DFT results

[ωB97M-V//ωB97X-D3(BJ)] gaseous CoF(CO)⁺, cation of: carbonylfluorocobalt: ground-state multiplicity = 4
[ωB97M-V//ωB97X-D3(BJ)] gaseous SnH2I⁺, cation of: dihydridoiodotin: ground-state multiplicity = 1
[ωB97M-V//ωB97X-D3(BJ)] gaseous HfCpF2⁻, anion of: (cyclopentadienyl)difluorohafnium: ground-state multiplicity = 1
[ωB97M-V//ωB97X-D3(BJ)] gaseous FeCp(CO)⁺, cation of: carbonyl(cyclopentadienyl)iron (remark: a ground state's spin is unsure): ground-state multiplicity = 5
[ωB97M-V//ωB97X-D3(BJ)] gaseous RhI2⁻, anion of: rhodium diiodide: ground-state multiplicity = 3
[ωB97M-V//ωB97X-D3(BJ)] gaseous AlMe(SMe)⁺, cation of: (methanethiolato)(methyl)aluminium: ground-state multiplicity = 1
[ωB97M-V//ωB97X-D3(BJ)] gaseous Al(SiH3)Cl⁻, anion of: chloro(silyl)aluminium: ground-state multiplicity = 1
[ωB97M-V//ωB97X-D3(BJ)] gaseous Sn(OtBu)3⁺, cation of: tris(tert-butoxo)tin: ground-state multiplicity = 1
[ωB97M-V//ωB97X-D3(BJ)] gaseous Os(OH)3⁺, cation of: trihydroxoosmium: ground-state multiplicity = 3
[ωB97M-V//ωB97X-D3(BJ)] gaseous W(SiH3)Cl4: ground-state multiplicity = 2
[ωB97M-V//ωB97X-D3(BJ)] gaseous CoCl2(PMe3)⁺, cation of: dichloro(trimethylphosphine)cobalt: ground-state multiplicity = 3
[ωB97M-V//ωB97X-D3(BJ)] gaseous ZrOI⁻, anion of: iodooxozirconium (remark: spin-contaminated): ground-state multiplicity = 1
[ωB97M-V//ωB97X-D3(BJ)] gaseous CrF2⁺, cation of: chromium difluoride: ground-state multiplicity = 4
[ωB97M-V//ωB97X-D3(BJ)] gaseous ClNO, name: nitrosyl chloride: ground-state multiplicity = 1
[ωB97M-V//ωB97X-D3(BJ)] gaseous Fe(O2CH)⁻, anion of: (formato)iron: ground-state multiplicity = 5
[ωB97M-V//ωB97X-D3(BJ)] gaseous IrHCl2: ground-state multiplicity = 3